Simulation summary

When the +2 charge state of the peroxide created when holes self-trap in amorphous 4:2:3 In-Ga-Zn oxide is calculated with DFT-r2SCAN (remark: a learned potential made the glass; not checked against measurements, and a related check on crystals missed), the s.d. of the (+2/0) transition energy level across sites at the valence band maximum (VBM) is 0.18 eV and the standard deviation over sites at the valence band maximum of the transition level ε(+2/0) relative to the VBM is 0.19 eV.